First-principles data

| formula | symmetry | system | experiment | functional | remark | result |
|---|---|---|---|---|---|---|
| InB2As3 | #187 | - | - | PBE+D3(BJ) | - | density 5.477 g/cm³; mean distance to the nearest neighbour 2.170 Å; lattice constant a 3.411 Å; lattice constant c 21.74 Å; mean distance from the As site to its 3 nearest neighbours 2.242 Å |
| CuAl | #123 | - | CuAl (body-centered orthorhombic): density 5.13 g/cm³ | PBEsol | - | density 5.535 g/cm³; mean distance to the nearest neighbour 2.552 Å; lattice constant a 2.810 Å; lattice constant c 10.32 Å; mean distance from the Al site to its 12 nearest neighbours 2.787 Å |
| Na2S3 (sodium trisulfide) | #36 | - | - | PBEsol | - | density 2.296 g/cm³; mean distance to the nearest neighbour 2.417 Å; lattice constant a 6.824 Å; lattice constant b 9.022 Å; lattice constant c 6.679 Å; mean distance from the S site to its first shell of neighbours 2.110 Å |
| SnRb4S4 | #215 | - | - | PBEsol | - | density 3.289 g/cm³; mean distance to the nearest neighbour 2.816 Å; lattice constant a 6.674 Å; mean distance from the Rb site to its 7 nearest neighbours 3.404 Å |
| PbCdCu2Se4 | #99 | - | - | rev-vdW-DF2 | - | density 6.578 g/cm³; mean distance to the nearest neighbour 2.580 Å; lattice constant a 4.941 Å; lattice constant c 7.886 Å; mean distance from the Se site to its first shell of neighbours 2.579 Å |
| Ni4FeYN8 | #216 | - | - | PBE | - | density 5.747 g/cm³; mean distance to the nearest neighbour 1.864 Å; lattice constant a 8.282 Å; mean distance from the N site to its 4 nearest neighbours 1.976 Å |
| Al2NiAg | #187 | - | - | PBE | - | density 6.199 g/cm³; mean distance to the nearest neighbour 2.555 Å; lattice constant a 2.884 Å; lattice constant c 8.202 Å; mean distance from the Ni site to its 12 nearest neighbours 2.674 Å |
| Nb2S3Se | #187 | - | - | PBE+D3(BJ) | - | density 5.183 g/cm³; mean distance to the nearest neighbour 2.497 Å; lattice constant a 3.333 Å; lattice constant c 24.04 Å; mean distance from the Nb site to its 6 nearest neighbours 2.498 Å |
| Mo2SSeTe2 | P-6m2 | P-6m2 order with 0% unlike pairs | - | r2SCAN+rVV10 | - | density 6.922 g/cm³; mean distance to the nearest neighbour 2.601 Å; lattice constant a 3.383 Å; lattice constant c 27.02 Å |
| Cs2LiBiBr6 | P4/mmm | - | - | PBEsol | - | density 4.454 g/cm³; mean distance to the nearest neighbour 2.957 Å; lattice constant a 5.607 Å; lattice constant c 11.40 Å; mean distance from the Bi site to its 6 nearest neighbours 2.800 Å |
| AgTiCo2 | #25 | - | - | PBEsol | - | density 8.654 g/cm³; lattice constant a 2.748 Å; lattice constant c 4.795 Å; mean distance from the Ti site to its 12 nearest neighbours 2.627 Å |
| ZrGe3O8 | #47 | - | - | PBEsol | - | density 5.839 g/cm³; mean distance to the nearest neighbour 1.914 Å; lattice constant a 2.971 Å; lattice constant b 6.437 Å; lattice constant c 6.499 Å; mean distance from the Ge site to its 6 nearest neighbours 1.931 Å |
| PtGe3S2Se2 | #44 | - | - | rev-vdW-DF2 | - | density 6.708 g/cm³; mean distance to the nearest neighbour 2.574 Å; lattice constant a 5.400 Å; lattice constant b 5.439 Å; lattice constant c 10.70 Å; mean distance from the Pt site to its 6 nearest neighbours 2.641 Å |
| WHfO5 | #107 | - | - | PBE | - | density 5.359 g/cm³; mean distance to the nearest neighbour 1.879 Å; lattice constant a 5.322 Å; lattice constant c 9.676 Å; mean distance from the Hf site to its 5 nearest neighbours 2.017 Å |
| ZnCdMgO3 | #164 | P-3m1-ordered, unlike-pair fraction 33% | - | PBEsol | - | density 6.480 g/cm³; mean distance to the nearest neighbour 2.166 Å; lattice constant a 3.099 Å; lattice constant c 15.41 Å |
| Co3Hf3Ge2Si | #189 | - | - | PBEsol | - | density 11.35 g/cm³; mean distance to the nearest neighbour 2.497 Å; lattice constant a 6.296 Å; lattice constant c 3.776 Å; mean distance from the Hf site to its 15 nearest neighbours 2.936 Å |
| CrMgO2 | #166 | - | - | PBEsol | not the ground state | density 4.979 g/cm³; mean distance to the nearest neighbour 2.076 Å; lattice constant a 2.927 Å; lattice constant c 14.61 Å; mean distance from the Cr site to its 6 nearest neighbours 2.096 Å |
| V2Zr3CN4 | #166 | - | - | LDA | - | density 7.107 g/cm³; mean distance to the nearest neighbour 2.165 Å; lattice constant a 3.096 Å; lattice constant c 37.46 Å; mean distance from the Zr site to its 6 nearest neighbours 2.231 Å |
| NiFe3N | #221 | ε_[110] = +0.75%, uniaxial | - | PBEsol | - | density 7.667 g/cm³; mean distance to the nearest neighbour 2.018 Å; shortest distance from Ni to its first shell of neighbours 2.628 Å; longest distance from Ni to its first shell of neighbours 2.657 Å; mean transverse strain -0.247 % |
| HfTaNbC3 | P-3m1 | P-3m1 order with 0% unlike pairs | - | PBE | - | density 11.60 g/cm³; mean distance to the nearest neighbour 2.257 Å; lattice constant a 3.208 Å; lattice constant c 15.69 Å |
| ScNbFe4 | F-43m | - | - | PBE | - | density 7.352 g/cm³; mean distance to the nearest neighbour 2.572 Å; lattice constant a 6.885 Å; mean distance from the Sc site to its 16 nearest neighbours 2.886 Å |
| CrVCSi | #160 | - | - | PBEsol | - | density 5.504 g/cm³; mean distance to the nearest neighbour 2.110 Å; lattice constant a 2.826 Å; lattice constant c 18.71 Å; mean distance from the V site to its 3 nearest neighbours 1.995 Å |
| AlBNP | #187 | - | - | PBE+D3(BJ) | - | density 2.447 g/cm³; mean distance to the nearest neighbour 1.826 Å; lattice constant a 3.163 Å; lattice constant c 6.483 Å; mean distance from the P site to its 3 nearest neighbours 1.826 Å |
| TiSr3O5 | #140 | - | - | PBEsol | - | density 4.843 g/cm³; mean distance to the nearest neighbour 2.139 Å; lattice constant a 6.852 Å; lattice constant c 11.41 Å; mean distance from the Sr site to its first shell of neighbours 2.729 Å |